{"formula": "α-cristobalite SiO2(101) with 4.9 single silanols per nm²", "case": "band of the bend of OH bonded to Si (the higher in wavenumber of 2 such; one mode per cell) at the reacting site before the step Hf-O-H* + AlMe3 → Hf-O-AlMe2* + CH4 (earlier: HfCl4 binds at O-H and loses Cl as HCl, then H2O replaces the grafted group's Cl with OH, releasing HCl (three times)), 1.6 nm² cell", "xc": "GGA-PBEsol", "remark": "not checked against measurements; rough, from few k-points", "infrared intensity (per cell, summed over both in-plane directions) [km/mol]": 46}